First-principles data

According to r2SCAN, PtRhLa3 (P21/m) has a CIE 1976 lightness of 76, a colour parameter a* of 1, a colour coordinate b* of 6 and a CIELAB chroma C* of 6.
At the r2SCAN level, Pd3TaTi4 (Pmmm) shows a Ti 3d contribution to N(E_F) in states per eV per Ti atom of 1.18, a Ta 5d contribution to N(E_F) in states per eV per Ta atom of 0.69 and a Pd 4d contribution to N(E_F) in states per eV per Pd atom of 0.26.
According to r2SCAN+rVV10, Sr2Ca3As3 (P63/mcm) has an interstitial electron count per f.u. of 0.28.
According to r2SCAN, VCo2Zn (P4/mmm) has a magnitude of e²qQ/h at the Co site of 28.6 MHz, a highest NQR transition frequency for Co of 5.77 MHz, a main component V_zz of the EFG tensor at Zn of -2.33 ×10²¹ V/m², an EFG asymmetry parameter η at the Zn site of 0.40, a magnitude of e²qQ/h at the Zn site of 6.86 MHz and a highest NQR transition frequency for Zn of 2.00 MHz.
According to r2SCAN+rVV10, ordered Sr0.8Ca0.2Te (I4/mmm) has a CBM effective mass of 0.36 mₑ.
According to r2SCAN shifted to the HSE06 gap, Al2Mg3Si3O12 (Ia-3d) has a long-wavelength limit of the optical refractive index n_∞ of 1.68, an ion-clamped dielectric constant of 2.81, a 589 nm refractive index of 1.69, an Abbe's number of 84, a lowest photon energy with direct absorption coefficient α_dir ≥ 1 μm⁻¹ of 7.71 eV and a theoretical absorption threshold measured from the band-gap energy of 0.65 eV. When it is measured, the refractive index is 1.714 (pyrope, at 589 nm, approximate).
According to r2SCAN, Bi2GaSc6 (P-62m) has a shortest Sc–Ga distance of 2.77 Å and a shortest Sc–Bi distance of 3.00 Å.
At the r2SCAN+U+rVV10 level, MnTl6Cl8 (Fm-3m) shows a magnitude of m_s(Mn) with SOC of 4.53 μB and a net spin moment μ_S from a spin-orbit calculation of 5.00 μB per formula unit.
According to r2SCAN, Sc6As2TeS3 (C2/m) has a shear modulus G of 58.8 GPa, a Young's modulus of 145 GPa, a Poisson's ratio (μ) of 0.23, a mass per unit volume of 4.48 g/cc, a bulk modulus of 90.2 GPa and a universal anisotropy index A^U of 0.54.
At the r2SCAN level, fcc Cu shows a second-order elastic constant C11 of 202 GPa, a second-order elastic constant C12 of 144 GPa and a second-order elastic constant C44 of 91.5 GPa. Measurements on Cu (Fm-3m) find a C11 of 168 GPa (single crystal, 300 K), a C12 of 121.4 GPa (fcc) and a C44 of 75.4 GPa (fcc).
According to r2SCAN+rVV10, C16H14FeN6S4 (P-1) has a ΔE_hull of 221 meV atom⁻¹, an E_coh of 4.93 eV/atom and a mass per unit volume of 1.63 g/cc.
At the r2SCAN+rVV10 level, UGaBr6 (C2/m) shows a shortest U–Br distance of 2.69 Å and a shortest Ga–Br distance of 2.95 Å.